DFT results

With r2SCAN meta-GGA, we obtain for CuLaAsF (space group P4/nmm, no. 129) a states at the Fermi level per eV per atom of its element (La 5d) of 0.033, a states at the Fermi level per eV per atom of its element (La 4f) of 0.017, a states at the Fermi level per eV per atom of its element (Cu 3d) of 0.026, a states at the Fermi level per eV per atom of its element (As 4s) of 0.00, a states at the Fermi level per eV per atom of its element (As 4p) of 0.053 and a states at the Fermi level per eV per atom of its element (F 2p) of 0.001.
Calculations on BaCa2CdCl8 (space group P2/m) with r²SCAN+rVV10 yield an electron mass (along b) of 0.62 m_e, an electron mass (at 21° from [10−1]) of 0.65 m_e and an electron mass (at 20° from [101]) of 0.82 m_e.
With r2SCAN meta-GGA, we obtain for Y3In2Ga2 (space group C2/m) a mean Bader basin volume (Y) of 18.4 Å³, a mean Bader basin volume (In) of 34.9 Å³ and a mean Bader basin volume (Ga) of 24.9 Å³.
With r2SCAN meta-GGA, we obtain for beta-Na2S2 (space group P63/mmc) an electrons per atom (filled shells, S 3p) of 4.8 and a band centre from the valence band top (filled shells, S 3p) of -2.51 eV.